Simulation summary

MoBr<sub>4</sub>* dissociation to MoBr<sub>3</sub>* + Br* on the (112) face of Si-terminated tetragonal MoSi<sub>2</sub> carrying 4.0 N(CH<sub>3</sub>)<sub>2</sub> per nm² (surface cell area 1.24 nm²) was studied in rev-vdW-DF2 (remark: this method missed its lab check on clean surfaces' barriers; an adsorbed state may be short-lived; the surface itself rearranges; the layer rearranges into a higher form than its reference, and a lower one may exist; the path may rise further; only an estimate, as no saddle converged), where its intrinsic activation energy of the surface step, from the adsorbed reactant equals 0.85 eV.
dissociation of adsorbed Ir(hfac)(CO)<sub>2</sub> into adsorbed Ir(CF<sub>3</sub>C(O)CC(CF<sub>3</sub>)O)(CO)<sub>2</sub> and adsorbed H on Ir(211) carrying 2.2 preadsorbed B atoms per nm² (1.82 nm² cell, hfac: hexafluoroacetylacetonate) was studied in RPBE//rev-vdW-DF2, where its intrinsic activation energy of the surface step, from the adsorbed reactant equals 2.01 eV and its transition-state energy referenced to the vapour-phase reactant equals 0.39 eV.